DFT (LDA) gives Sr<sub>2</sub>TiSnO<sub>6</sub> (I4/m, tetragonal) (keeping the Sr<sub>2</sub>HfSnO<sub>6</sub> lattice) an electron effective mass of 0.51 electron masses.
LAK predicts that Si<sub>2</sub>C<sub>3</sub> (I-4m2, tetragonal) (uniaxially strained by +1.2% along [001]) has an electron effective mass of 0.39 electron masses.
PBE+D3(BJ) predicts that ordered W<sub>0.5</sub>Mo<sub>0.5</sub>Se<sub>2</sub> (C2/m, monoclinic) (uniaxially strained by -4.5% along [010]) (remark: doubtful) has an electron effective mass of 0.46 electron masses.
DFT-PBE predicts that PbCaZr<sub>2</sub>O<sub>6</sub> (P4/mmm, tetragonal) (remark: doubtful) has an electron effective mass of 0.71 electron masses.
DFT-PBEsol gives ordered In<sub>0.25</sub>Al<sub>0.75</sub>As (P-43m, cubic) an electron effective mass of 0.08 electron masses.
PBE+U predicts that Mg<sub>2</sub>YNbO<sub>6</sub> (Cc, monoclinic) (remark: doubtful) has an electron effective mass of 4.45 electron masses.
DFT-PBEsol predicts that Y<sub>2</sub>In<sub>3</sub>BN<sub>6</sub> (Cm, monoclinic) has an electron effective mass of 0.15 electron masses.
DFT (LDA) gives ordered Zr<sub>0.25</sub>Ti<sub>0.75</sub>O<sub>2</sub> (C222, orthorhombic) (uniaxially strained by -1.5% along [001]) an electron effective mass of 0.61 electron masses.
DFT-PBEsol predicts that ordered In<sub>0.5</sub>GaAl<sub>0.5</sub>O<sub>3</sub> (Cm, monoclinic) (uniaxially strained by +3% along [010]) has an electron effective mass of 0.25 electron masses.
DFT-PBEsol gives B8 MgTe (-2% (10-10) biaxial strain) an electron effective mass of 0.28 electron masses.
DFT-PBE predicts that GeSe<sub>2</sub> (Fdd2, orthorhombic) (+2.25% (001) biaxial strain) has an electron effective mass of 0.57 electron masses.
DFT (r2SCAN) gives Cd<sub>3</sub>BeZnSeTe<sub>4</sub> (C222, orthorhombic) an electron effective mass of 0.13 electron masses.
DFT-PBEsol predicts that ordered Sc<sub>0.5</sub>In<sub>0.5</sub>N (P4/mmm, tetragonal) has an electron effective mass of 0.08 electron masses.
LDA (VWN) predicts that Janus SnSSe (+1.5% (0001) biaxial strain) has an electron effective mass of 0.29 electron masses.
DFT (LDA) predicts that Mo4S7Se (P3m1) (-0.5% biaxial strain in the (0001) plane) has an electron effective mass of 0.59 electron masses.
DFT-PBEsol gives TaNbO<sub>5</sub> (Pm, monoclinic) (uniaxially strained by +2% along [001]) (remark: doubtful) an electron effective mass of 0.66 electron masses.